First-principles data

## ZrSn2Se6 (zirconium tin selenide) (P-3m1), point defect Se_i^×, supercell of 36 atoms
OFR2 results
calculated occupied-unoccupied gap: 0.033 eV

## stannite Cu2CdSnSe4 (I-42m), Ge substituting for Sn, 1 in 4
HSE06 hybrid DFT results
calculated occupied-unoccupied gap: 0.665 eV

## orthorhombic MgSiN2 (Pna21), Mo substituting for Si, 1 in 8
DD-r2SCANH results
calculated occupied-unoccupied gap: 3.373 eV
total magnetization of the cell: 2 Bohr magnetons
highest spin moment of any atom: 1.602 Bohr magnetons

## Ga5As3Sb2 (Cm), Ge substituting for Sb, 1 in 6
DFT (PBEsol) results
calculated occupied-unoccupied gap: 0.000 eV

## In2PSb (Ima2), point defect V_Sb^× (site 2 of 2), supercell of 32 atoms
r2SCAN meta-GGA results
calculated occupied-unoccupied gap: 0.000 eV

## Ga4In3AsSb6 (Cm), point defect V_Ga^× (site 3 of 4), supercell of 42 atoms
r2SCAN+rVV10 results
remark: doubtful: the moment doesn't fit the electron count, so bands are partly filled on this k-mesh
calculated occupied-unoccupied gap: 0.000 eV

## CrMoF6 (R-3)
GAM results
calculated occupied-unoccupied gap: 0.855 eV

## Y2CN2O2 (P63/mmc), point defect V_C^×, supercell of 42 atoms
RS-DDH results
calculated occupied-unoccupied gap: 3.149 eV
total magnetization of the cell: 2 Bohr magnetons
highest spin moment of any atom: 0.402 Bohr magnetons

## Ca3NbN3 (calcium niobium nitride) (Cmcm), point defect V_Ca^× (4-fold site), supercell of 28 atoms
HSE06 hybrid DFT results
calculated occupied-unoccupied gap: 0.000 eV
highest spin moment of any atom: 0.116 Bohr magnetons

## Ge5Si9C2 (Pm), point defect In_Si (site 4 of 9), 1 in every 18 substituted
HSE06 hybrid DFT results
calculated occupied-unoccupied gap: 0.000 eV

## MgCd2SnO4 (magnesium cadmium tin oxide) (Amm2), point defect Cd_Mg^×, supercell of 32 atoms
DSH results
calculated occupied-unoccupied gap: 1.542 eV

## Al4In4PAs7 (R3m), point defect V_In^× (site 1 of 4), supercell of 48 atoms
r2SCAN+D3(BJ) results
calculated occupied-unoccupied gap: 0.000 eV